At the rev-vdW-DF2 level, Zn in place of one Ti atom 5.1 Å below the Si/Ti-terminated Ti5Si3(0001) surface shows a height of Zn above the clean surface's top atoms of -5.13 Å, a displacement of Zn from the lattice site of 0.16 Å, a distance from Zn to the nearest Si of 2.59 Å, a distance from Zn to the nearest Ti of 3.03 Å, a Bader charge of Zn of -0.12 e and a largest displacement of a host atom of 0.17 Å.